First-principles data

formula & symmetry & case & method & result \\
\hline
(110) Ba$_3$Pt$_2$O$_7$ surface & Cc & O-terminated, with O and Ba$_2$Pt$_2$O$_3$ beneath and, on the other side, terminated by 4 O, with Pt beneath & r2SCAN & surface energy γ̄ (mean of top and bottom surfaces) 0.92 J/m^2; mean surface stress (f$_{xx}$ + f$_{yy}$)/2 (tension positive) -0.6 N/m \\
YPdPtSi2 & P4/nmm & (001) surface, ending in Pt over 2 Si and, on the other side, ending in Y over Si & r2SCAN & surface energy γ̄ (mean of top and bottom surfaces) 1.89 J/m^2; mean surface stress (f$_{xx}$ + f$_{yy}$)/2 (tension positive) 1.3 N/m \\
(110) Y$_5$Ni$_2$Bi surface & I4/mcm & terminated by a half-occupied layer of Y, with Y$_2$Bi$_2$ beneath and, on the other side, terminated by a half-occupied layer of Y, with Ni beneath & r2SCAN & surface energy γ̄ (mean of top and bottom surfaces) 1.09 J/m^2; mean surface stress (f$_{xx}$ + f$_{yy}$)/2 (tension positive) 1.0 N/m \\
Pt2AuAl & P4/mmm & (101) surface, ending in Au over Pt and, on the other side, ending in Pt over Al & r2SCAN & surface energy γ̄ (mean of top and bottom surfaces) 1.60 J/m^2; mean surface stress (f$_{xx}$ + f$_{yy}$)/2 (tension positive) 2.2 N/m \\
(10$\bar{1}$0) Ti$_9$O$_2$N$_4$ surface & P$\bar{3}$c1 & terminated by Ti$_{2.5}$O$_2$ (out of Ti$_3$O$_2$), with Ti$_3$N$_2$ beneath and, on the other side, terminated by 0.5 Ti (out of Ti$_3$O$_2$), with Ti$_3$N$_2$ beneath & r2SCAN & surface energy γ̄ (mean of top and bottom surfaces) 2.52 J/m^2; mean surface stress (f$_{xx}$ + f$_{yy}$)/2 (tension positive) 0.2 N/m \\
(10$\bar{1}$0) CaZnGe surface & P$\bar{6}$m2 & terminated by a half-occupied layer of Ca, with ZnGe$_2$ beneath and, on the other side, terminated by a half-occupied layer of Ca, with Zn$_2$Ge beneath & r2SCAN & surface energy γ̄ (mean of top and bottom surfaces) 1.22 J/m^2; mean surface stress (f$_{xx}$ + f$_{yy}$)/2 (tension positive) 0.1 N/m \\
(001) MgInGaTe$_4$ surface & I$\bar{4}$ & terminated by a half-occupied layer of In, with 2 Te beneath & r²SCAN+rVV10 & surface energy γ̄ (mean of top and bottom surfaces) 0.60 J/m^2; occupied surface-state level above the bulk VBM 0.18 eV; onset of empty surface states below the bulk CB edge 0.55 eV; mean surface stress (f$_{xx}$ + f$_{yy}$)/2 (tension positive) 0.7 N/m \\
(10$\bar{1}$1) V$_2$Fe$_3$Ge$_2$ surface & R3m & terminated by a half-occupied layer of Ge, with Fe, V, Fe, Ge and Fe beneath and, on the other side, terminated by a half-occupied layer of Ge, with V beneath & r2SCAN & surface energy γ̄ (mean of top and bottom surfaces) 2.75 J/m^2; mean surface stress (f$_{xx}$ + f$_{yy}$)/2 (tension positive) 2.4 N/m \\
(101) YCoNiSi$_2$ surface & I$\bar{4}$m2 & Y-terminated, with Co beneath and, on the other side, Ni-terminated, with Si beneath & r2SCAN & surface energy γ̄ (mean of top and bottom surfaces) 2.16 J/m^2; mean surface stress (f$_{xx}$ + f$_{yy}$)/2 (tension positive) 0.3 N/m \\
(0001) hexagonal pentavanadium trisilicide surface & - & V$_3$Si$_3$-terminated, with 2 V beneath and, on the other side, terminated by 2 V, with V$_3$Si$_3$ beneath & r2SCAN & surface energy γ̄ (mean of top and bottom surfaces) 2.24 J/m^2; mean surface stress (f$_{xx}$ + f$_{yy}$)/2 (tension positive) 2.2 N/m \\
(01$\bar{1}$8) CdInAsS surface & R3m & CdInAsS-terminated, with CdInAsS beneath & r²SCAN+rVV10 & surface energy γ̄ (mean of top and bottom surfaces) 0.62 J/m^2; mean surface stress (f$_{xx}$ + f$_{yy}$)/2 (tension positive) 0.5 N/m \\
(001) PuPt$_2$In$_7$ surface & I4/mmm & terminated by 2 In, with Pt beneath and, on the other side, PuIn-terminated, with 2 In beneath & r2SCAN & surface energy γ̄ (mean of top and bottom surfaces) 0.82 J/m^2; mean surface stress (f$_{xx}$ + f$_{yy}$)/2 (tension positive) -0.3 N/m \\
(111) D03 Fe$_3$Ga surface & - & Fe-terminated, with Ga beneath and, on the other side, Fe-terminated, with Fe and Ga beneath & r2SCAN & surface energy γ̄ (mean of top and bottom surfaces) 2.19 J/m^2; mean surface stress (f$_{xx}$ + f$_{yy}$)/2 (tension positive) -0.3 N/m \\
(110) Sc$_2$MnRh$_5$B$_2$ surface & P4/mbm & terminated by 2 Mn, with ScRh$_2$ beneath and, on the other side, ScRh$_2$-terminated, with B beneath & r2SCAN & surface energy γ̄ (mean of top and bottom surfaces) 2.17 J/m^2; mean surface stress (f$_{xx}$ + f$_{yy}$)/2 (tension positive) 2.4 N/m \\
(11$\bar{1}$) Mg$_2$Sn$_2$AsP$_3$ surface & C2 & MgSnAsP-terminated, with MgSnP$_2$ beneath and, on the other side, MgSnP$_2$-terminated, with MgSnAsP beneath & r²SCAN+rVV10 & surface energy γ̄ (mean of top and bottom surfaces) 0.88 J/m^2; onset of empty surface states below the bulk CB edge 0.46 eV; mean surface stress (f$_{xx}$ + f$_{yy}$)/2 (tension positive) 0.5 N/m \\
Co7Ga & Fm-3m & (110) surface, ending in 4 Co over Co3Ga and, on the other side, ending in Co3Ga over 4 Co & r2SCAN & surface energy γ̄ (mean of top and bottom surfaces) 2.39 J/m^2; mean surface stress (f$_{xx}$ + f$_{yy}$)/2 (tension positive) 1.5 N/m \\
(101) TiCo$_2$B$_4$ surface & Immm & Ti-terminated, with B beneath and, on the other side, B-terminated, with Co beneath & r2SCAN & surface energy γ̄ (mean of top and bottom surfaces) 3.59 J/m^2; mean surface stress (f$_{xx}$ + f$_{yy}$)/2 (tension positive) 0.6 N/m \\
(001) Cu$_3$AsSe$_2$S$_2$ surface & C2 & Cu-terminated, with Se beneath and, on the other side, Se-terminated, with Cu beneath & r2SCAN & surface energy γ̄ (mean of top and bottom surfaces) 0.43 J/m^2; mean surface stress (f$_{xx}$ + f$_{yy}$)/2 (tension positive) 0.0 N/m \\
(221) Ta$_4$CN$_3$ surface & Pm$\bar{3}$m & terminated by CN (out of Ta$_2$CN), with Ta$_2$N$_2$ beneath and, on the other side, terminated by 2 Ta (out of Ta$_2$CN), with Ta$_2$N$_2$ beneath & r2SCAN & surface energy γ̄ (mean of top and bottom surfaces) 2.30 J/m^2; mean surface stress (f$_{xx}$ + f$_{yy}$)/2 (tension positive) 1.1 N/m \\
(11$\bar{1}$) Ba$_3$MoO$_6$ surface & C2/m & O-terminated, with BaMoO$_2$ beneath and, on the other side, O-terminated, with Ba beneath & r2SCAN & surface energy γ̄ (mean of top and bottom surfaces) 0.57 J/m^2; mean surface stress (f$_{xx}$ + f$_{yy}$)/2 (tension positive) 0.4 N/m \\
(001) Cu$_2$Sc$_2$O$_5$ surface & Pna2$_1$ & terminated by a half-occupied layer of O, with Cu beneath & r2SCAN & surface energy γ̄ (mean of top and bottom surfaces) 1.26 J/m^2; onset of empty surface states below the bulk CB edge 0.75 eV; mean surface stress (f$_{xx}$ + f$_{yy}$)/2 (tension positive) -0.1 N/m \\
(101) AgCuHgSnS$_4$ surface & I$\bar{4}$ & terminated by a half-occupied layer of Hg, with S beneath & r2SCAN & surface energy γ̄ (mean of top and bottom surfaces) 0.38 J/m^2; mean surface stress (f$_{xx}$ + f$_{yy}$)/2 (tension positive) -0.2 N/m \\
(110) SrGaTeO$_5$ surface & C2/c & GaO-terminated, with O beneath and, on the other side, Sr-terminated, with O beneath & r2SCAN & surface energy γ̄ (mean of top and bottom surfaces) 0.63 J/m^2; mean surface stress (f$_{xx}$ + f$_{yy}$)/2 (tension positive) 0.4 N/m \\
(110) ordered BaTe$_{0.5}$Se$_{2.5}$ surface & Cm & Se-terminated, with BaSe$_2$ beneath and, on the other side, BaSe$_2$-terminated, with Te beneath & r²SCAN+rVV10 & surface energy γ̄ (mean of top and bottom surfaces) 0.50 J/m^2; mean surface stress (f$_{xx}$ + f$_{yy}$)/2 (tension positive) 0.7 N/m \\